{"compound": "monoclinic Cd3HgSe3Te", "space_group": "Cm", "method": "r2SCAN+D3(BJ)-ATM", "formation energy per atom [eV per atom]": -0.57}
{"compound": "rhombohedral Cu2Si", "space_group": "R-3m", "method": "DFT (PBEsol)", "formation energy per atom [eV per atom]": -0.01}
{"compound": "PtZn2Ga", "space_group": "P63/mmc", "method": "BEEF-vdW", "formation energy per atom [eV per atom]": -0.37}
{"compound": "cubic Mg3Sr", "space_group": "Fm-3m", "method": "r2SCAN-L", "formation energy per atom [eV per atom]": -0.01}
{"compound": "cubic AlCuIrMg", "space_group": "F-43m", "method": "hybrid DFT (HSE06)", "formation energy per atom [eV per atom]": -0.52}
{"compound": "Sc2Au2CuZnAl2", "space_group": "P-4m2", "method": "WC", "remark": "doubtful: it includes the strain energy of another functional's geometry", "formation energy per atom [eV per atom]": -0.62}
{"compound": "tetragonal K2MgS4Si", "space_group": "I-42m", "method": "DFT (LDA)", "remark": "doubtful: it includes the strain energy of another functional's geometry", "formation energy per atom [eV per atom]": -1.28}
{"compound": "cubic TiW3", "space_group": "Pm-3n", "method": "OFR2", "formation energy per atom [eV per atom]": 0.08}
{"compound": "cubic GaMgPdZr", "space_group": "F-43m", "method": "OFR2", "formation energy per atom [eV per atom]": -0.56}
{"compound": "orthorhombic C3NbRuW", "space_group": "Amm2", "method": "MS-B86bl", "formation energy per atom [eV per atom]": 0.05}
{"compound": "tetragonal MgSeSn4Te4", "space_group": "I4mm", "method": "hybrid DFT (HSE06)", "formation energy per atom [eV per atom]": -0.41}
{"compound": "trigonal B2H2O3Sn", "space_group": "P31m", "method": "DFT (LDA)", "remark": "doubtful: it includes the strain energy of another functional's geometry", "formation energy per atom [eV per atom]": -1.63}
{"compound": "In5Al3P8", "space_group": "Cm", "method": "DFT (LDA)", "remark": "doubtful: it includes the strain energy of another functional's geometry", "formation energy per atom [eV per atom]": -0.35}
{"compound": "monoclinic BiGe2InSe5", "space_group": "Cm", "method": "DFT (PBEsol)", "formation energy per atom [eV per atom]": -0.30}
{"compound": "orthorhombic AlGaN2", "space_group": "Pmm2", "method": "vdW-DF2", "remark": "doubtful: it includes the strain energy of another functional's geometry", "formation energy per atom [eV per atom]": -1.10}
{"compound": "trigonal C3N3Ti5V", "space_group": "P3m1", "method": "r2SCAN+SOC", "formation energy per atom [eV per atom]": -1.43}
{"compound": "MgZnTe2", "space_group": "I-42d", "method": "PET-MAD-S 1.6+D3(BJ) (machine-learned potential)", "formation energy per atom [eV per atom]": -0.80}
{"compound": "orthorhombic Cl3CsI2Rb4", "space_group": "Immm", "method": "PET-OMAD-S (machine-learned potential)", "formation energy per atom [eV per atom]": -1.81}
{"compound": "orthorhombic C4Si3Ti", "space_group": "Amm2", "method": "DFT (PBEsol)", "formation energy per atom [eV per atom]": -0.13}
{"compound": "cubic AuBiF6", "space_group": "Fm-3m", "method": "r2SCAN+rVV10", "remark": "doubtful: a missing or small moment may come from starting with too little spin, or none", "formation energy per atom [eV per atom]": -1.70}
{"compound": "Ga3Al2P4As", "space_group": "R3m", "method": "vdW-DF3-opt1", "remark": "doubtful: it includes the strain energy of another functional's geometry", "formation energy per atom [eV per atom]": -0.47}
{"compound": "tetragonal calcium magnesium oxide", "space_group": "P4/nmm", "method": "r2SCAN-L", "formation energy per atom [eV per atom]": -2.79}
{"compound": "Zn2Ge2P3As", "space_group": "C2", "method": "DFT (r2SCAN)", "formation energy per atom [eV per atom]": -0.27}
{"compound": "orthorhombic AlB2InN4", "space_group": "Pmm2", "method": "RPA@r2SCAN", "formation energy per atom [eV per atom]": -0.52}
{"compound": "monoclinic Al3As3InN", "space_group": "Pm", "method": "hybrid DFT (HSE06)", "formation energy per atom [eV per atom]": -0.44}
{"compound": "Cd2ZnSe3", "space_group": "Cc", "method": "rVV10", "remark": "doubtful: it includes the strain energy of another functional's geometry", "formation energy per atom [eV per atom]": -0.59}
{"compound": "trigonal As2Bi4S3", "space_group": "P-3m1", "method": "r2SCAN+rVV10", "formation energy per atom [eV per atom]": -0.25}
{"compound": "monoclinic Ga4SSe2Te3", "space_group": "Cm", "method": "PET-OMat-S (machine-learned potential)", "formation energy per atom [eV per atom]": -0.44}
{"compound": "monoclinic AuCuNa2Se2", "space_group": "C2/m", "method": "DFT (LDA)", "formation energy per atom [eV per atom]": -0.50}
{"compound": "rhombohedral Pb2SSe", "space_group": "R-3m", "method": "DFT (LDA)", "formation energy per atom [eV per atom]": -0.57}
{"compound": "hexagonal AlN2Nb4Si", "space_group": "P-6m2", "method": "rev-vdW-DF2", "remark": "doubtful: it includes the strain energy of another functional's geometry", "formation energy per atom [eV per atom]": -0.80}
{"compound": "MoW3O12", "space_group": "Cm", "method": "hybrid DFT (HSE06)", "formation energy per atom [eV per atom]": -2.06}